First-principles data

Within DFT-PBEsol, Cs₂K₂ZnBi₂ [R-3m] is found to have an atomic volume of 47.8 A^3/atom.
Ta2W2Mo3P7 [P3m1] was studied in DFT-r2SCAN, where its cell length a equals 3.255 Å and its lattice parameter c equals 22.58 Å.
Within DFT-PBEsol, a (100) surface slab of TaTiSi (about 11 Å thick (on the ordered crystal's own axes), with Nb for the outermost Ti) is found to have a work function Φ of 4.34 eV.
MgIrGe [P-62m] was studied in DFT-r2SCAN, where its cell length a equals 6.588 Å, its lattice parameter c equals 3.805 Å, its mass density equals 10.07 g/cm^3, its average nearest-neighbor distance equals 2.570 Å and its minimum distance between any two atoms equals 2.496 Å.
A 2D form of ZrIn<sub>2</sub>I<sub>6</sub> [R-3, no. 148] (1 layer) was studied in DFT-r2SCAN (remark: doubtful: it includes the strain energy of another functional's geometry), where its enthalpy of formation equals -1.00 eV atom⁻¹.
Ta<sub>3</sub>ZrSi<sub>4</sub>C<sub>8</sub> [P1, no. 1] was studied in DFT-r2SCAN, where its enthalpy of formation equals -0.10 eV atom⁻¹.
YRhZn3Cd [R3m] was studied in DFT-PBEsol, where its mass density equals 8.454 g/cm^3, its average nearest-neighbor distance equals 2.684 Å, its cell length a equals 5.093 Å, its lattice parameter c equals 13.13 Å, its mean nearest-neighbour (NN) distance of zinc for a coordination number of 6 equals 2.576 Å and its mean nearest-neighbour (NN) distance of cadmium for a coordination number of 6 equals 2.636 Å.
Within HISS, Fe<sub>2</sub>Cu<sub>2</sub>Ba<sub>3</sub>O<sub>5</sub>Se<sub>2</sub> [Fmmm, no. 69] (remark: not the ground state) is found to have a N(E) within ~0.4 eV of E<sub>F</sub> of 0.008 states/eV per atom and a largest on-site spin moment of 4.124 μ_B.
Within DFT-r2SCAN, a substitutional In impurity at the Sb site (In<sub>Sb</sub>) (3-fold site) in KV<sub>3</sub>Sb<sub>5</sub> (potassium vanadium antimonide) [P6/mmm, no. 191] (1 in 15) is found to have an energy of substitution of 0.39 eV.
Cu<sub>2</sub>Pt (10-10) [P-3m1, no. 164] (9.2 Å film) was studied in HSE12s, where its N(E) within ~0.2 eV of E<sub>F</sub> equals 0.317 states/eV per atom.
Ta5WAl2C4 [P-3m1] was studied in DFT-r2SCAN, where its N(E) within ~0.4 eV of E<sub>F</sub> equals 0.297 states/eV per atom.
Within DFT-PBEsol, a substitutional As impurity at the S site (AsS) in Rh<sub>2</sub>PtS<sub>4</sub> [I4<sub>1</sub>/amd, no. 141] (1 in 16) is found to have a N(E) within ~0.4 eV of E<sub>F</sub> of 0.501 states/eV per atom.